iron bismuth oxide Fe2BiO in I4_1/amd, #141; DFT-PBEsol; volume 16.0 Å³/atom
barium gadolinium selenide BaGd2Se3 in C2/m, #12, biaxially strained by +0.8% in the (100) plane; hybrid DFT (HSE06); volume 27.9 Å³/atom